At the r2SCAN meta-GGA level, Y2Cu4P5 (I4/mmm, tetragonal) shows a real part of the dielectric function at 633 nm of 1.7 and an Im(ε) at 633 nm of 11.

At the r2SCAN+U+rVV10 level, NiCl2·2H2O (C2/m, monoclinic) shows a me* of 2.80 m_0.

According to r2SCAN meta-GGA, Y5MgRh4 (P4/mmm) has a shortest Y–Rh distance of 2.92 Å and a shortest Y–Mg distance of 3.35 Å.

At the r2SCAN meta-GGA level, Ti3CTe3 (P21/m) shows an interband contribution to ε2 at 0.5 eV of 27, an interband contribution to ε2 at 0.75 eV of 16, an interband contribution to ε2 at 1 eV of 13, an interband contribution to ε2 at 1.25 eV of 19, an interband contribution to ε2 at 1.5 eV of 17 and an interband contribution to ε2 at 2 eV of 13.

At the r2SCAN meta-GGA level, ordered PdIn0.25Ga0.75 (R3, rhombohedral) shows an elastic stiffness constant C15 of -4.8 GPa.

At the HSE06 hybrid DFT level, Na3La2TmTe6 (C2/m, monoclinic) (remark: 4f levels left out) shows a computed direct gap Eg^dir of 2.40 eV, a computed band gap with SOC of 1.76 eV and a computed direct band gap with SOC of 2.30 eV.

According to r2SCAN meta-GGA, Zr6In5Al (Immm, orthorhombic) has a plasma energy ħω_p of 4.21 eV, a root-mean-square Fermi velocity of 5.24 ×10⁵ m/s, a ρ·λ of 15.3 ×10⁻¹⁶ Ω m², a lowest Drude plasma frequency of 3.45 eV, a max. plasma freq. of 4.56 eV and a ρ0λ along the best axis of 12.9 ×10⁻¹⁶ Ω m².

At the r2SCAN+rVV10 shifted to the HSE06 gap level, C8H20AuF6N4P (C2/m, monoclinic) shows a long-wavelength refractive index of 1.61, an electronic dielectric constant of 2.59, a refractive index at a wavelength of 589 nm of 1.63, a double refraction at long wavelengths of 0.147, a birefringence Δn at 589 nm of 0.162 and an Abbe no. of 38.

At the r2SCAN meta-GGA level, NaAsP2O8 (C2/m) shows an As 4s orbital occupancy per atom of 0.6, an occupied As 4s band centre relative to the VBM of -12.02 eV, an As 4p orbital occupancy per atom of 1.2, an occupied As 4p band centre relative to the VBM of -8.24 eV, a P 3p orbital occupancy per atom of 1.1 and an occupied P 3p band centre relative to the VBM of -5.50 eV.

At the r2SCAN meta-GGA level, Y2RuGa3 (P63/mmc, hexagonal) shows an average imaginary part of the interband relative permittivity (800–2500 nm) of 30.

At the r2SCAN meta-GGA level, ordered ZrAsTe0.5Se0.5 (Imm2, orthorhombic) shows a G of 63.4 GPa, a Young's modulus of 155 GPa, a negative ratio of transverse to axial strain of 0.22, a calculated density of 6.82 g/cm3, a bulk modulus B of 91.9 GPa and a universal anisotropy index A^U of 0.36.

At the r2SCAN+U level, TlMn(CO3)2 (P-1) shows a separation of the two highest valence bands in the VBM spin channel of 0.45 eV.

At the r2SCAN meta-GGA level, MoCrRuPt (Pmmm, orthorhombic) shows an absolute local spin moment on Mo including SOC of 0.64 μB, an absolute local spin moment on Cr including SOC of 2.46 μB, an absolute local spin moment on Ru including SOC of 0.17 μB and a net spin magnetic moment including spin–orbit interaction of 1.65 μB per formula unit.

At the r2SCAN + SOC level, CaAl2Si3O10·2H2O (Cc, monoclinic) shows a valence-band spin splitting of 0.00 meV and an energy separation of the spin-split conduction bands of 0.00 meV.

According to r2SCAN meta-GGA, Co6Al5Si (Cmmm) (remark: metallic, and in good metals electrons carry most of the heat) has a Pugh's ductility index (B/G) of 1.50, a longitudinal wave velocity of 7.56 km/s, a transverse sound velocity of 4.49 km/s, an average sound velocity of 4.97 km/s, a ΘD of 662 K and a lower limit of lattice thermal conductivity of 1.8 W m⁻¹ K⁻¹.

According to r2SCAN+rVV10 shifted to the HSE06 gap, C5H8S2 (P21/c) has a direct-transition absorption onset at α = 1 × 10⁴ cm⁻¹ of 4.97 eV, a computed absorption threshold measured from the band-gap energy of 0.13 eV, a direct-transition absorption onset at α = 10 × 10⁴ cm⁻¹ of 5.27 eV, a direct-transition absorption coefficient α(589 nm) of 0.00 per μm and a photovoltaic efficiency limit of a 0.5 μm film from direct optical transitions of 0.0 %.

At the r2SCAN+rVV10 level, RbKH2Br4 (I422) shows a conduction-band density-of-states effective mass of 0.35 m_0, a conduction band effective density of states Nc at 300 K of 5.3e+18 per cm³, a CB1–CB2 separation of 1.23 eV, an effective mass of a hole (m*h) of 1.3 m_0, a valence band DOS mass of 6.3 m_0 and a valence-band effective DOS at 300 K of 4e+20 per cm³.

At the r2SCAN meta-GGA level, Ba2PtGa3 (Pmm2, orthorhombic) shows a bulk modulus of 48 GPa.

At the r2SCAN+rVV10 shifted to the HSE06 gap level, LaBiS3 (P21/m, monoclinic) shows a long-wavelength refractive index of 3.05, an electronic dielectric constant of 9.27, a refractive index at a wavelength of 589 nm of 3.48, a double refraction at long wavelengths of 0.043, a birefringence Δn at 589 nm of 0.123 and a direct-transition absorption onset at α = 1 × 10⁴ cm⁻¹ of 2.27 eV.

At the r2SCAN meta-GGA level, Ba3CuSb2O9 (C2/m, monoclinic) shows a conduction-band density-of-states effective mass of 0.33 m_0, a conduction band effective density of states Nc at 300 K of 4.8e+18 per cm³, an E(next same-spin CB) − E(lowest CB) of 0.23 eV, an effective mass of a hole (m*h) of 2.0 m_0, a valence band DOS mass of 4.0 m_0 and a valence-band effective DOS at 300 K of 2e+20 per cm³.

According to r2SCAN meta-GGA, Eu3Al2Ge4 (C2/m, monoclinic) has an E_form of -0.65 eV per atom.

At the r2SCAN meta-GGA level, Mg2NbRh4In (P4/mmm, tetragonal) shows an E_form of -0.63 eV per atom.

According to r2SCAN meta-GGA, TaNb4Al (C2/m, monoclinic) has an interband contribution to ε2 at 0.5 eV of 104, an interband contribution to ε2 at 0.75 eV of 76, an interband contribution to ε2 at 1 eV of 49, an interband contribution to ε2 at 1.25 eV of 43, an interband contribution to ε2 at 1.5 eV of 39 and an interband contribution to ε2 at 2 eV of 27.

According to r2SCAN+U shifted to the HSE06 gap, Ce2Ge3O9 (P-1, triclinic) has a real part of the refractive index at 589 nm with the electric field 30° off the b axis of 1.90, a refractive index n at 31° from [100] (λ = 589 nm) of 1.93 and an index of refraction at 589 nm for light polarized 18° from the c-axis of 1.94.